First-principles data

## WMoS2Se2 in P3m1, neutral S vacancy (site 1 of 4), 36-atom cell
PBE+D3(BJ) results
computed energy separation between the highest filled and lowest empty states: 0.055 eV